Calculated properties

MgZn5Te6 in P3m1, Sb substituting for Te (site 5 of 6), 1 in 18 by DFT-r2SCAN => lattice constant a 4.341 Å, lattice constant c 21.58 Å, mean distance from the doped site to its 4 nearest neighbours 2.602 Å, change in volume per atom -0.206 %
YbPdPb in P-62m, Au replacing Pd (AuPd) (next to 3 Pb and 6 Yb), 5.56% Au substitution by DFT-r2SCAN => lattice constant a 7.880 Å, lattice constant c 3.813 Å, mean distance from the doped site to its 9 nearest neighbours 3.061 Å, change in volume per atom 0.449 %
Cd₆S₂Se₃Te in Pm by DFT-r2SCAN => lattice constant a 7.489 Å, lattice constant b 4.335 Å, lattice constant c 10.60 Å
Ir₃Rh, (111)-oriented slab, around 9 Å in thickness by DFT-PBEsol => lattice constant a 5.398 Å, mean distance to the nearest neighbour 2.665 Å, height between the outermost atoms 6.508 Å
L12 MnPt3 in Pm-3m, Bi substituting for Mn, 1 in 8 by DFT-PBEsol => lattice constant a 3.904 Å, mean distance from the doped site to its 12 nearest neighbours 2.840 Å, change in volume per atom 2.442 %
tetragonal zircon BiVO4 in I41/amd, Mg substituting for Bi, 1 in 6 by DFT-PBEsol => lattice constant a 7.203 Å, lattice constant c 6.352 Å, mean distance from the doped site to its 8 nearest neighbours 2.377 Å, change in volume per atom -3.554 %
Ti₆MoFe in Fmmm by DFT-r2SCAN => lattice constant a 6.164 Å, lattice constant b 6.167 Å, lattice constant c 13.31 Å, density 5.764 g/cm³, mean distance to the nearest neighbour 2.683 Å, mean distance from Fe to its 8 nearest neighbours 2.621 Å
Hf2Se3Te in P3m1 by r2SCAN+D3(BJ) => lattice constant a 3.800 Å, lattice constant c 25.49 Å
Mg₅Au₆Ga in Immm by DFT-r2SCAN => lattice constant a 4.628 Å, lattice constant b 6.436 Å, lattice constant c 13.91 Å, density 11.01 g/cm³, mean distance to the nearest neighbour 2.790 Å, shortest distance between two atoms 2.764 Å
InGaZnO₄ in R3m, Se replacing Ga (SeGa), 1 of 4 replaced by DFT-r2SCAN => lattice constant a 3.378 Å, lattice constant c 25.73 Å, mean distance from the doped site to its 5 nearest neighbours 2.102 Å, change in volume per atom 2.768 %
TiCuAl₄ in I4/mmm, W replacing Ti (WTi), 1 of 4 replaced by DFT-r2SCAN => lattice constant a 6.299 Å, lattice constant c 5.497 Å, mean distance from the doped site to its 10 nearest neighbours 2.638 Å, change in volume per atom -1.502 %
cinnabar (HgS), Cr replacing Hg (CrHg), 1 of 12 replaced by r2SCAN+rVV10 => lattice constant a 4.054 Å, lattice constant c 9.549 Å, mean distance from the doped site to its 2 nearest neighbours 2.396 Å, change in volume per atom -3.315 %
YB₆ in Pm-3m, Na replacing Y (NaY), 1 of 8 replaced by DFT-PBEsol => lattice constant a 4.083 Å, mean distance from the doped site to its 24 nearest neighbours 3.004 Å, change in volume per atom 0.542 %
Cs₂ZrSe₃ in Cmcm, Nb replacing Zr (NbZr), 1 of 4 replaced by DFT-HSE06 => lattice constant a 13.32 Å, lattice constant b 9.561 Å, lattice constant c 7.133 Å, mean distance from the doped site to its 5 nearest neighbours 2.559 Å, change in volume per atom -0.985 %
AuSnInSe₃ in Cmcm by DFT-r2SCAN => lattice constant a 4.008 Å, lattice constant b 14.36 Å, lattice constant c 10.75 Å
BaAg3Sn in I4mm by DFT-r2SCAN => lattice constant a 5.017 Å, lattice constant c 10.38 Å, density 7.366 g/cm³, mean distance to the nearest neighbour 2.921 Å, shortest distance between two atoms 2.754 Å